{"compound": "Ag substituting for Al at the Σ3 (111)[1-10] symmetric tilt grain boundary in CsCl-type IrAl", "system": "one solute atom per 0.62 nm²", "method": "PBEsol", "remark": "not checked against measurements", "E_seg at the most stable segregation site, relative to a substitutional site in bulk IrAl (negative if bound) [eV]": -0.42}